First-principles data

compound	case	theory	entropy relative to the separated reactants at 298 K and 1 bar [J/(mol K)]	overall charge on the first reactant's atoms by Hirshfeld (stockholder) partitioning [e]	total spin population on the atoms of the first reactant
product complex for the gas-phase ligand-exchange reaction MoCl5 + SiH(CH3)3 → MoHCl4 + SiCl(CH3)3	doublet spin state	ωB97X-D3(BJ)	-163.9	-0.19	1.02